In6PAs3Sb2 (space group P3m1, no. 156) (ε_biax = -2.4% in the (0001) plane) was studied in r2SCAN (remark: doubtful), where its strain energy equals 9.268 meV/atom.
An atomically thin sheet of WS2 (in-plane εxx = εyy = +3%) was studied in revPBE, where its strain energy equals 26.51 meV/atom and its avg. in-plane σ2D (tension > 0) equals 4.600 N/m.
Within MACE-MPA-0 (machine-learned potential), AlGaIn5N7 (space group R3m, no. 160) (ε_biax = -2.4% in the (0001) plane) is found to have a strain energy of 13.18 meV/atom and a mean biaxial stress (tension positive) of -6.130 GPa.
AlVHf3Si3 (space group Pm, no. 6) (+3.6% uniaxial deformation along [010], cell otherwise fixed) was studied in PET-OMat-S (machine-learned potential), where its strain energy equals 15.31 meV/atom and its applied uniaxial stress (σ > 0 for tension) equals 7.866 GPa.
Within PET-OMAD-S (machine-learned potential), Ni2FeTi2Zr (space group P2_1/m, no. 11) (ε_biax = +2% in the (001) plane) is found to have a strain energy of 7.025 meV/atom and a mean biaxial stress (tension positive) of 3.869 GPa.
Within PET-OMAD-S (machine-learned potential), Al2AsSb (space group R3m) (+6.75% shear strain between [1-100] and [0001]) is found to have a strain energy of 9.639 meV/atom and a shearing stress of 1.720 GPa.
Within PBE, Zn2HgMgO4 (space group P3m1, no. 156) (shear strain of +2.25% between the [0001] and [1-100] directions) is found to have a strain energy of 0.420 meV/atom and a shearing stress of 0.439 GPa.
Li8SiO6 (space group P6_3cm, no. 185) (shear strain of +4.5% between the [11-20] and [1-100] directions) was studied in rigid-ion Morse (force field), where its strain energy equals 2.362 meV/atom and its shearing stress equals 1.816 GPa.
Within MACE-MPA-0 (machine-learned potential), AlGa5N4P2 (space group Cm, no. 8) (ε_biax = +2% in the (001) plane) is found to have a strain energy of 5.621 meV/atom and a mean biaxial stress (tension positive) of 3.123 GPa.
Al2InAs2Sb (space group Imm2, no. 44) (uniaxial strain ε = -0.8% along [010]) was studied in PET-OMAD-S (machine-learned potential), where its strain energy equals 0.435 meV/atom and its applied uniaxial stress (σ > 0 for tension) equals -0.640 GPa.
zinc-blende InP (space group F-43m, no. 216) (+2% biaxial strain in (001), no Poisson relaxation) was studied in Vashishta (force field), where its strain energy equals 9.453 meV/atom and its mean biaxial stress (tension positive) equals 2.850 GPa.
Within PET-OMat-S (machine-learned potential), W3Hf3C5 (space group Cm, no. 8) (ε_biax = +1.5% in the (001) plane) is found to have a strain energy of 8.369 meV/atom and a mean biaxial stress (tension positive) of 7.260 GPa.
Within PET-OMat-S (machine-learned potential), Cu2La (space group P6/mmm, no. 191) (ε_biax = -1% in the (11-20) plane) is found to have a strain energy of 0.874 meV/atom and a mean biaxial stress (tension positive) of -0.634 GPa.
Within vdW-DF-cx, Li4PCl (space group R-3m, no. 166) (-4.5% biaxial strain in (0001), no Poisson relaxation) is found to have a strain energy of 21.53 meV/atom and a mean biaxial stress (tension positive) of -4.534 GPa.
Within PBEsol, SiGe (space group Pmma, no. 51) (ε_biax = -3% in the (010) plane) is found to have a strain energy of 22.14 meV/atom and a mean biaxial stress (tension positive) of -5.352 GPa.
Within MACE-MPA-0 (machine-learned potential), Ag2Li (space group Fd-3m, no. 227) (ε_biax = -1% in the (001) plane) is found to have a strain energy of 0.768 meV/atom and a mean biaxial stress (tension positive) of -0.619 GPa.
Hf2CaO5 (space group Cmcm, no. 63) (ε_biax = +1.5% in the (001) plane) was studied in MACE-MPA-0 (machine-learned potential), where its strain energy equals 5.818 meV/atom and its mean biaxial stress (tension positive) equals 4.184 GPa.
Zn2SeTe (space group R3m, no. 160) (uniaxial strain ε = -1% along [0001]) was studied in CHGNet 0.3.0 (machine-learned potential), where its strain energy equals 0.307 meV/atom and its applied uniaxial stress (σ > 0 for tension) equals -0.343 GPa.
Within PET-OMat-S (machine-learned potential), InGa4P2Sb3 (space group R3m) (+0.75% biaxial strain in the (0001) plane) is found to have a strain energy of 1.149 meV/atom and a mean biaxial stress (tension positive) of 0.864 GPa.
Within MACE-MPA-0 (machine-learned potential), ZnMgO2 (space group C2, no. 5) (uniaxial strain ε = +1.5% along [010]) is found to have a strain energy of 0.565 meV/atom and an applied uniaxial stress (σ > 0 for tension) of 1.008 GPa.
Within PET-OMat-S (machine-learned potential), Mg2LiNaF6 (space group Amm2, no. 38) (ε_biax = +1% in the (100) plane) is found to have a strain energy of 0.809 meV/atom and a mean biaxial stress (tension positive) of 1.148 GPa.
Within PBEsol, Fe2S3 (space group R-3c, no. 167) (uniaxial strain ε = -1.5% along [0001]) is found to have a strain energy of 1.495 meV/atom and an applied uniaxial stress (σ > 0 for tension) of -2.479 GPa.
Within SevenNet-0 (machine-learned potential), R-phase FeBiO3 (ε_biax = +1.2% in the (0001) plane) is found to have a strain energy of 2.497 meV/atom and a mean biaxial stress (tension positive) of 2.571 GPa.
Within BLYP, an atomically thin sheet of TiSSe (in-plane εxx = εyy = +1.2%) is found to have a strain energy of 2.661 meV/atom and an avg. in-plane σ2D (tension > 0) of 0.943 N/m.
Zr2GeSiO8 (space group I-4, no. 82) (uniaxial strain ε = +1.2% along [110]) was studied in rigid-ion Morse (force field), where its strain energy equals 1.639 meV/atom and its applied uniaxial stress (σ > 0 for tension) equals 4.246 GPa.
Al8P4Sb3As (space group R3m, no. 160) (ε_biax = -1.5% in the (0001) plane) was studied in LDA (remark: doubtful: it includes the strain energy of another functional's geometry), where its strain energy equals -0.329 meV/atom.
MgSiO3 (space group C2/m, no. 12) (ε_biax = +2% in the (001) plane) was studied in PBEsol, where its strain energy equals 5.202 meV/atom and its mean biaxial stress (tension positive) equals 4.487 GPa.
CdMgNF (space group P3m1, no. 156) (+3% biaxial strain in (0001), no Poisson relaxation) was studied in PET-OMat-S (machine-learned potential), where its strain energy equals 13.78 meV/atom and its mean biaxial stress (tension positive) equals 4.273 GPa.
wurtzite SiC (uniaxial strain ε = -1.5% along [0001]) was studied in Tersoff (force field), where its strain energy equals 4.027 meV/atom and its applied uniaxial stress (σ > 0 for tension) equals -8.589 GPa.
MoW2Si6 (space group C222, no. 21) (ε_biax = +1.5% in the (100) plane) was studied in PET-OMAD-S (machine-learned potential), where its strain energy equals 8.362 meV/atom and its mean biaxial stress (tension positive) equals 6.490 GPa.
NiPdGe2 (space group Pmn2_1, no. 31) (-2.4% biaxial strain in (010), no Poisson relaxation) was studied in MACE-MPA-0 (machine-learned potential), where its strain energy equals 14.57 meV/atom and its mean biaxial stress (tension positive) equals -6.912 GPa.
Within PBE, ZnMgCd2S2Se2 (space group Fmm2, no. 42) (uniaxial strain ε = -0.8% along [010]) is found to have a strain energy of 0.315 meV/atom and an applied uniaxial stress (σ > 0 for tension) of -0.425 GPa.